Relaxed structures from a DFT study of these cases:
- a bilayer of MoSSe (Se-Mo-S from the bottom) on MoSSe (S-Mo-Se from the bottom) in AbA BcB stacking; at +4% biaxial strain, sites lettered from the bottom, anions in capitals
- a bilayer of MoSSe (Se-Mo-S from the bottom) on MoSSe (S-Mo-Se from the bottom) midway between AbA BcB and AbA CaC stacking; at +4% biaxial strain, sites lettered from the bottom, anions in capitals
- a bilayer of MoSSe (Se-Mo-S from the bottom) on MoSSe (S-Mo-Se from the bottom) in AbA AbA stacking; at +4% biaxial strain, sites lettered from the bottom, anions in capitals
- a bilayer of MoSSe (Se-Mo-S from the bottom) on MoSSe (S-Mo-Se from the bottom) sliding from AbA BcB to AbA CaC stacking; at +4% biaxial strain, sites lettered from the bottom, anions in capitals
- a bilayer of MoSSe (Se-Mo-S from the bottom) on MoSSe (S-Mo-Se from the bottom) with its upper layer shifted 1/6 of the cell's long diagonal from AbA AbA stacking; at +4% biaxial strain, sites lettered from the bottom, anions in capitals
- a bilayer of MoSSe (Se-Mo-S from the bottom) on MoSSe (S-Mo-Se from the bottom) with its upper layer shifted 5/12 of the cell's long diagonal from AbA AbA stacking; at +4% biaxial strain, sites lettered from the bottom, anions in capitals

They can include metastable forms, forms that only their symmetry keeps from distorting, and reference structures, such as a clean host or a free molecule. Many lattices were held, and may come from another functional.

A free-standing sheet (2 Mo, 2 S and 2 Se atoms), relaxed in r2SCAN+rVV10:
6
Lattice="2.9141 -1.6825 0 2.9141 1.6825 0 0 0 24" pbc="T T F"
S 0 0 6.921
Mo 1.943 0 8.407
Se 0 0 10.06
Se 0 0 13.94
Mo 1.943 0 15.593
S 0 0 17.079

A free-standing sheet (2 Mo, 2 S and 2 Se atoms), relaxed in r2SCAN+rVV10 with the layers' lateral shift held:
6
Lattice="2.9141 -1.6825 0 2.9141 1.6825 0 0 0 24" pbc="T T F"
S 0.003 0 7.053
Mo 1.943 0 8.539
Se 5.825 0 10.192
Se 0.975 0 13.808
Mo 2.914 0 15.461
S 0.968 0 16.947

A free-standing sheet (2 Mo, 2 S and 2 Se atoms), relaxed in r2SCAN+rVV10:
6
Lattice="2.9141 -1.6825 0 2.9141 1.6825 0 0 0 24" pbc="T T F"
S 0 0 7.244
Mo 1.943 0 8.73
Se 0 0 10.383
Se 1.943 0 13.618
Mo 3.886 0 15.27
S 1.943 0 16.757

A free-standing sheet (2 Mo, 2 S and 2 Se atoms), relaxed in r2SCAN+rVV10 with the layers' lateral shift held:
6
Lattice="2.9141 -1.6825 0 2.9141 1.6825 0 0 0 24" pbc="T T F"
S 5.827 0 7.21
Mo 1.943 0 8.696
Se 0.002 0 10.349
Se 2.427 0 13.651
Mo 4.371 0 15.304
S 2.43 0 16.79

A free-standing sheet (2 Mo, 2 S and 2 Se atoms), relaxed in r2SCAN+rVV10 with the layers' lateral shift held:
6
Lattice="2.9141 -1.6825 0 2.9141 1.6825 0 0 0 24" pbc="T T F"
S 0 0 7.186
Mo 1.943 0 8.673
Se 0 0 10.326
Se 2.914 0 13.674
Mo 4.857 0 15.327
S 2.914 0 16.814

A free-standing sheet (2 Mo, 2 S and 2 Se atoms), relaxed in rev-vdW-DF2:
6
Lattice="2.9071 -1.6784 0 2.9071 1.6784 0 0 0 24" pbc="T T F"
S 0 0 6.933
Mo 1.938 0 8.429
Se 0 0 10.1
Se 0 0 13.9
Mo 1.938 0 15.571
S 0 0 17.067

A free-standing sheet (2 Mo, 2 S and 2 Se atoms), relaxed in rev-vdW-DF2 with the layers' lateral shift held:
6
Lattice="2.9071 -1.6784 0 2.9071 1.6784 0 0 0 24" pbc="T T F"
S 0.003 0 7.066
Mo 1.939 0 8.562
Se 5.81 0 10.233
Se 0.973 0 13.767
Mo 2.907 0 15.438
S 0.966 0 16.934

A free-standing sheet (2 Mo, 2 S and 2 Se atoms), relaxed in rev-vdW-DF2:
6
Lattice="2.9071 -1.6784 0 2.9071 1.6784 0 0 0 24" pbc="T T F"
S 0 0 7.268
Mo 1.938 0 8.764
Se 0 0 10.435
Se 1.938 0 13.566
Mo 3.876 0 15.235
S 1.938 0 16.732

A free-standing sheet (2 Mo, 2 S and 2 Se atoms), relaxed in rev-vdW-DF2 with the layers' lateral shift held:
6
Lattice="2.9071 -1.6784 0 2.9071 1.6784 0 0 0 24" pbc="T T F"
S 5.812 0 7.231
Mo 1.938 0 8.726
Se 0.002 0 10.397
Se 2.421 0 13.603
Mo 4.361 0 15.273
S 2.424 0 16.769

A free-standing sheet (2 Mo, 2 S and 2 Se atoms), relaxed in rev-vdW-DF2 with the layers' lateral shift held:
6
Lattice="2.9071 -1.6784 0 2.9071 1.6784 0 0 0 24" pbc="T T F"
S 0 0 7.205
Mo 1.938 0 8.701
Se 0 0 10.371
Se 2.907 0 13.629
Mo 4.845 0 15.299
S 2.907 0 16.795

A free-standing sheet (2 Mo, 2 S and 2 Se atoms), relaxed in optB86b-vdW:
6
Lattice="2.9049 -1.6772 0 2.9049 1.6772 0 0 0 24" pbc="T T F"
S 0 0 6.931
Mo 1.937 0 8.428
Se 0 0 10.099
Se 0 0 13.901
Mo 1.937 0 15.572
S 0 0 17.069

A free-standing sheet (2 Mo, 2 S and 2 Se atoms), relaxed in optB86b-vdW with the layers' lateral shift held:
6
Lattice="2.9049 -1.6772 0 2.9049 1.6772 0 0 0 24" pbc="T T F"
S 0.003 0 7.062
Mo 1.937 0 8.558
Se 5.806 0 10.229
Se 0.972 0 13.771
Mo 2.904 0 15.442
S 0.965 0 16.938

A free-standing sheet (2 Mo, 2 S and 2 Se atoms), relaxed in optB86b-vdW:
6
Lattice="2.9049 -1.6772 0 2.9049 1.6772 0 0 0 24" pbc="T T F"
S 0 0 7.261
Mo 1.937 0 8.757
Se 0 0 10.429
Se 1.937 0 13.572
Mo 3.873 0 15.242
S 1.937 0 16.739

A free-standing sheet (2 Mo, 2 S and 2 Se atoms), relaxed in optB86b-vdW with the layers' lateral shift held:
6
Lattice="2.9049 -1.6772 0 2.9049 1.6772 0 0 0 24" pbc="T T F"
S 5.808 0 7.225
Mo 1.936 0 8.721
Se 0.002 0 10.392
Se 2.419 0 13.608
Mo 4.358 0 15.279
S 2.422 0 16.775

A free-standing sheet (2 Mo, 2 S and 2 Se atoms), relaxed in optB86b-vdW with the layers' lateral shift held:
6
Lattice="2.9049 -1.6772 0 2.9049 1.6772 0 0 0 24" pbc="T T F"
S 0 0 7.199
Mo 1.937 0 8.695
Se 0 0 10.366
Se 2.905 0 13.634
Mo 4.842 0 15.305
S 2.905 0 16.801

A free-standing sheet (2 Mo, 2 S and 2 Se atoms), relaxed in LDA:
6
Lattice="2.8655 -1.6544 0 2.8655 1.6544 0 0 0 24" pbc="T T F"
S 0 0 6.967
Mo 1.91 0 8.446
Se 0 0 10.099
Se 0 0 13.901
Mo 1.91 0 15.554
S 0 0 17.033

A free-standing sheet (2 Mo, 2 S and 2 Se atoms), relaxed in LDA with the layers' lateral shift held:
6
Lattice="2.8655 -1.6544 0 2.8655 1.6544 0 0 0 24" pbc="T T F"
S 0.003 0 7.121
Mo 1.911 0 8.6
Se 5.728 0 10.253
Se 0.958 0 13.747
Mo 2.865 0 15.4
S 0.953 0 16.879

A free-standing sheet (2 Mo, 2 S and 2 Se atoms), relaxed in LDA:
6
Lattice="2.8655 -1.6544 0 2.8655 1.6544 0 0 0 24" pbc="T T F"
S 0 0 7.366
Mo 1.91 0 8.845
Se 0 0 10.499
Se 1.91 0 13.502
Mo 3.821 0 15.154
S 1.91 0 16.634

A free-standing sheet (2 Mo, 2 S and 2 Se atoms), relaxed in LDA with the layers' lateral shift held:
6
Lattice="2.8655 -1.6544 0 2.8655 1.6544 0 0 0 24" pbc="T T F"
S 5.729 0 7.324
Mo 1.91 0 8.803
Se 0.002 0 10.456
Se 2.386 0 13.544
Mo 4.298 0 15.197
S 2.389 0 16.677

A free-standing sheet (2 Mo, 2 S and 2 Se atoms), relaxed in LDA with the layers' lateral shift held:
6
Lattice="2.8655 -1.6544 0 2.8655 1.6544 0 0 0 24" pbc="T T F"
S 0 0 7.289
Mo 1.91 0 8.769
Se 0 0 10.422
Se 2.866 0 13.578
Mo 4.776 0 15.231
S 2.865 0 16.711

A free-standing sheet (2 Mo, 2 S and 2 Se atoms), relaxed in r2SCAN+rVV10 with the layers' lateral shift held:
6
Lattice="2.9141 -1.6825 0 2.9141 1.6825 0 0 0 24" pbc="T T F"
S 2.914 1.679 7.129
Mo 1.943 -0.001 8.616
Se 2.914 -1.678 10.268
Se 2.914 0.416 13.732
Mo 4.857 0.421 15.384
S 2.914 0.424 16.871
